DFT results

crystal; system; method; remark; result
gas-phase reaction AlH2(NEt2) → AlH3 + EtN=CHMe; -; r2SCAN-D4//PBE0-D3(BJ); "not checked against measurements; the saddle lies below the separated products"; single-step enthalpy barrier at 298 K 117.6 kJ mol⁻¹
gas-phase reaction TaF4(NHtBu) → TaF4(NH2) + Me2C=CH2; -; r2SCAN-D4//PBE0-D3(BJ); not checked against measurements; single-step enthalpy barrier at 298 K 209.3 kJ mol⁻¹
gas-phase reaction Si(NHEt)(NMe2)3 → SiH(NMe2)3 + HN=CHMe; -; ωB97M-V//PBE0-D3(BJ); not checked against measurements; "single-step enthalpy barrier at 298 K 319.7 kJ mol⁻¹; single-step barrier height in Gibbs free energy at 298 K and 1 bar 324 kJ mol⁻¹; single-step barrier height in Gibbs free energy at 500 K and 1 bar 326 kJ mol⁻¹; single-step barrier height in Gibbs free energy at 700 K and 1 bar 328 kJ mol⁻¹"
gas-phase reaction AlH2(NHtBu) → AlH + tBuNH2; -; r2SCAN-D4//PBE0-D3(BJ); not checked against measurements; single-step enthalpy barrier at 298 K 263.5 kJ mol⁻¹
the gas-phase ligand exchange PtCl2(CO)2 + AlI3 → PtClI(CO)2 + AlClI2; -; r2SCAN-D4//ωB97X-D3(BJ); "not checked against measurements; the saddle lies below the separated products"; enthalpy of activation at 298 K (singlet pathway, from separated reactants) -59.2 kJ mol⁻¹
gas-phase reaction IrHF4 → IrF3 + HF; -; r2SCAN-D4//PBE0-D3(BJ); "not checked against measurements; the saddle lies below the separated products; spin-orbit coupling is treated only roughly; a ground state's spin is unsure"; single-step enthalpy barrier at 298 K 66.7 kJ mol⁻¹
gas-phase abstraction Ru(EtCp)2 + CH3 → Ru(cyclo[C(CHCH3)CHCHCHCH])(EtCp) + CH4; -; r2SCAN-D4//ωB97X-D3(BJ); the same calculation in ωB97M-V missed its lab check on activation energies; ΔH‡ (298 K, doublet path, vs. separated reactants) 24.4 kJ mol⁻¹
gas-phase reaction Ni(EtCp)2 → NiH(EtCp) + cyclo[C(CHCH3)CHCHCHCH]; -; rev-vdW-DF2//ωB97M-V; "the same calculation in ωB97M-V missed its lab check on main-group barriers; the saddle lies below the separated products; a bond opens before this saddle, over an unknown barrier"; single-step activation enthalpy at 298 K 179.2 kJ mol⁻¹
gas-phase reaction Al(CH3CH(CH3)O)(CH3)2 + cyclo[OSiH2OSiH2OSiH2] → Al(OSiH2OSiH2OSiH2CH3)(CH3CH(CH3)O)(CH3); "second reactant: a molecular model of a siloxane ring of three Si; surface modeled: silica"; ωB97M-V//ωB97X-D3(BJ); not checked against measurements; enthalpy of activation at 298 K (singlet pathway, from separated reactants) 26.6 kJ mol⁻¹
gas-phase reaction Si(CH3)3(N(CH3)2) + cyclo[NHSiH2NHSiH2] → Si(CH3)3(NHSiH2NHSiH2N(CH3)2); "second reactant: a molecular model of a silazane ring of two Si; surface modeled: silicon nitride"; PBE0-D3(BJ)//ωB97X-D3(BJ); "not checked against measurements; a structure keeps a stray imaginary mode"; enthalpy of activation at 298 K (singlet pathway, from separated reactants) 36.2 kJ mol⁻¹
the gas-phase ligand exchange WF6 + Zn(C2H5)2 → W(C2H5)F5 + Zn(C2H5)F; -; r2SCAN-D4//ωB97X-D3(BJ); not checked against measurements; enthalpy of activation at 298 K (singlet pathway, from separated reactants) 47.4 kJ mol⁻¹
ligand redistribution SiH(CH3)3(g) + SiH2Cl2(g) → SiHCl(CH3)2(g) + SiH2ClCH3(g); -; PW6B95-D3(BJ)//ωB97X-D3(BJ); not checked against measurements; enthalpy of activation at 298 K (singlet pathway, from separated reactants) 210.0 kJ mol⁻¹